Formula  Space group  Theory  Crystal density [g cm⁻³]  Formation energy ΔE$_{cp}$ relative to the most competing phases [meV/atom]  Cohesive energy of the solid [eV per atom]
Ag3Al2V3O12  Ia-3d  r2SCAN+rVV10  5.28  31  5.52